compound; symmetry; method; remark; magnetic moment [μB per atom]
InAu2Ca; No. 194; r²SCAN; -; 0.00
OsMg2H6; No. 225; r²SCAN; -; 0.00
Ca2Sr2As2O; No. 139; r²SCAN; -; 0.00
Cu3Er2RbS5; No. 63; r²SCAN; 4f moments left out; 0.00